Calculated properties

Formula & Case & Method & Remark & Result \\
\hline
amorphous Al2O3 on amorphous InGaZnO4 & In on Al's site (charge 0; 5.1 Å into the amorphous Al2O3 from the interface; nearest its centre are In at 0.0 Å, O at 2.0 Å and O at 2.0 Å) in a stack & PBEsol on HSE06 geometries & atoms' shifts narrowly missed their lab check; one small model of the interface & defect-induced initial-state ΔE$_{B}$(O 1s) for one atom at a distance of 3.5 Å from the defect center 0.01 eV; defect-induced initial-state ΔE$_{B}$(Al 2p) for one atom at a distance of 3.5 Å from the defect center 0.00 eV; initial-state contribution to the defect-induced O 1s binding-energy shift ΔE$_{B}$, averaged over 2 atoms at a distance of 3.6 Å from the defect center -0.01 eV \\
GeO$_{2}$/Ge(001) & O vacancy (charge 0; 3.5 Å into the amorphous GeO2 from the interface; nearest its centre are Ge at 1.4 Å, Ge at 1.4 Å and O at 2.6 Å) in a stack & PBEsol on HSE06 geometries & atoms' shifts narrowly missed their lab check; one small model of the interface & defect-induced initial-state ΔE$_{B}$(O 1s) for one atom at a distance of 3.8 Å from the defect center -0.03 eV; defect-induced initial-state ΔE$_{B}$(Ge 2p) for one atom at a distance of 4.1 Å from the defect center -0.03 eV; defect-induced initial-state ΔE$_{B}$(Ge 2p) for one atom at a distance of 4.2 Å from the defect center 0.04 eV \\
a-HfO$_{2}$/a-InGaZn$_{4}$O$_{7}$ stack & O vacancy (charge 0; 2.7 Å into the amorphous InGaZn4O7 from the interface; nearest its centre are Ga at 1.5 Å, Zn at 1.7 Å and Zn at 2.0 Å) in a stack & PBEsol on HSE06 geometries & atoms' shifts narrowly missed their lab check; one small model of the interface & initial-state O 1s core-electron binding energy shift (ΔCEBE) induced by the defect on one atom lying 3.3 Å from its centre, the higher in value of 2 classes at that radius -0.01 eV; defect-induced initial-state ΔE$_{B}$(Zn 2p) for one atom at a distance of 3.3 Å from the defect center 0.01 eV; defect-induced initial-state ΔE$_{B}$(Zn 2p) for one atom at a distance of 3.6 Å from the defect center -0.05 eV; defect-induced initial-state ΔE$_{B}$(O 1s) for one atom at a distance of 3.7 Å from the defect center -0.01 eV \\
Si$_{4}$O$_{5}$N$_{2}$/Si(001) & regular Si-Si bond with added 2 H (charge +2; 0.6 Å into the Si from the interface; nearest its centre are H at 0.7 Å, Si at 1.3 Å and O at 2.2 Å) in a stack & PBEsol on HSE06 geometries & atoms' shifts narrowly missed their lab check; one small model of the interface & defect-induced initial-state ΔE$_{B}$(O 1s) for one atom at a distance of 5.3 Å from the defect center 0.81 eV; defect-induced initial-state ΔE$_{B}$(Si 2p) for one atom at a distance of 5.7 Å from the defect center 1.21 eV \\